intermediate of the gas-phase ligand exchange MoOCl3 + Al(N(CH3)2)3 → MoO(N(CH3)2)Cl2 + Al(N(CH3)2)2Cl, doublet, with both the old and the new bonds | ωB97M-V//ωB97X-D3(BJ) (remark: not checked against measurements) | enthalpy at 298 K relative to the separated reactants: -197.9 kJ/mol
AlGaS2Se monolayer of the α-In2Se3 structure type, stacked S-Al-Se-Ga-S upward from the bottom, AbBaC-stacked polar form on its own relaxed lattice, the reference polar form having its fourfold metal below | r²SCAN+rVV10 (remark: not checked against measurements) | energy relative to the polar form: -15.74 meV per 5-atom cell
α-quartz SiO2 (space group P3221), B on Si's site next to Ga on Si's site, in its lowest form at each charge | DFT-HSE06 (remark: the pair may not be bound; the supercell may bias an open shell's anisotropy; not checked against measurements) | transition level above the valence band top at a hydrostatic volume change of -1.5% (-1/-2): 3.632 eV | transition level above the valence band top at a hydrostatic volume change of +1.5% (-1/-2): 3.643 eV | transition level above the valence band top at -2% biaxial strain in the (001) plane (-1/-2): 3.653 eV | transition level above the valence band top at +2% biaxial strain in the (001) plane (-1/-2): 3.619 eV | transition level above the valence band top at -1% strain under uniaxial stress along [100] in the most favourable orientation (-1/-2): 3.646 eV | transition level above the valence band top at +1% strain under uniaxial stress along [100] in the most favourable orientation (-1/-2): 3.629 eV
(V_O + S) near the interface of amorphous SiO2 with overlying orthorhombic Hf0.5Zr0.5O2(100), at a depth of 0.7 Å in orthorhombic Hf0.5Zr0.5O2, measured from interface 1 | DFT-r2SCAN (remark: one site in one model; a lower state of another sort isn't counted; the defect moves or rebonds away from this site; includes a wider rearrangement of the stack; not checked against measurements) | binding energy (positive if bound) relative to a free S atom (Fermi level at the VBM of orthorhombic Hf0.5Zr0.5O2): 5.72 eV